First-principles data

compound	space group	system	theory	remark	isotropic component of the germanium-73 hyperfine tensor [MHz]	⁷³Ge axial hyperfine parameter b (defined by A∥ = a + 2b) [MHz]
diamond-cubic Ge	Fd-3m	Sb on Ge's site next to a vacancy of Ge, at the measured lattice, charge -2, spin 1/2, about Cs symmetry, nucleus: Ge with 4 Ge at 2.46 to 2.53 Å, 2.53 Å from the atom with the most spin, mean of 2 alike	HSE06	probably depends on the cell's size; the isotropic part lacks core polarization	-22.2	-3.40